First-principles data

G₀W₀@r²SCAN, with spin-orbit coupling where it matters, at 300 K predicts that Ge₂TeSe (space group R-3m) has a G0W0 electron density-of-states effective mass of 0.24 m0.
G₀W₀@r²SCAN, with spin-orbit coupling where it matters, at 300 K predicts that Pt₃PdSi₄S₄ (space group R3) (start: r²SCAN, carriers: electrons) has a G0W0 electron density-of-states effective mass of 4.14 m0.
G₀W₀@r²SCAN, with spin-orbit coupling where it matters, at 300 K predicts that Al₂Ga₂C₃ (space group R-3m) has a G0W0 electron density-of-states effective mass of 0.73 m0.
G₀W₀@r²SCAN, with spin-orbit coupling where it matters, at 300 K predicts that PdZnO₃ (space group R3c) (start: r²SCAN, carriers: electrons) has a G0W0 electron density-of-states effective mass of 2.96 m0.